Computed values

Within r²SCAN, a (001) slab of tetragonal LuPd2Si2 [I4/mmm] (Lu termination above Si and, on the other side, Si termination above 2 Pd) is found to have a surface energy γ̄ (mean of top and bottom surfaces) of 1.80 J m-2 and a mean surface stress (fxx + fyy)/2 (tension positive) of 0.1 N/m.

Within r²SCAN, a (111) slab of gamma-tin nitride (Sn termination above Sn and 3 N and, on the other side, Sn termination above 3 N) is found to have a surface energy γ̄ (mean of top and bottom surfaces) of 2.22 J m-2 and a mean surface stress (fxx + fyy)/2 (tension positive) of -1.2 N/m.